Computed values

V2MoO8 (space group Cmm2, no. 35) (spin-unpolarized) was studied in r2SCAN+rVV10, where its volume equals 11 Å3/atom.